{"compound": "gas-phase dissociation HfCl3(NHMe)⁺ → HfCl2(NHMe)⁺ + Cl", "method": "ωB97M-V//ωB97X-D3(BJ)", "remark": "not checked against measurements", "0 K dissociation energy [eV]": 3.18}